Calculated properties

| Compound | Theory | Remark | Energy change on exchange with a surface atom [eV] |
|---|---|---|---|
| a single Co adatom on Cu(111) with Ta in a quarter of its top layer | r2SCAN+rVV10 | the adatom is metastable, as it's lower once it enters or rearranges the surface; functionals disagree on its spin; the added element's arrangement is assumed | -1.116 |